According to TASK, cubic Au1 Ca1 Sb1 Sr1 [F-43m] has a harmonic mean of the directional hole effective masses of 0.150 m₀. At the r2SCAN level, tetragonal ordered Ti0.5Hf0.5Ir [P4/mmm] shows a product of resistivity and electron mean free path in the ab plane of 13.46 10⁻¹⁶ Ω m² and a bulk resistivity × MFP, c direction of 9.063 10⁻¹⁶ Ω m². At the PBEsol level, orthorhombic iridium monoboride [Pnma] shows a ρ of 15.18 g/cm^3, an average nearest-neighbour interatomic distance of 2.096 Å, a lattice constant a of 5.754 Å, a lattice parameter b of 3.830 Å, a lattice parameter c of 4.031 Å and a shortest interatomic distance involving Ir of 2.096 Å. At the r2SCAN level, RbNaCdF6 [P312] shows a lowest zone-center optical phonon frequency (negative if imaginary) of 37.10 cm^-1.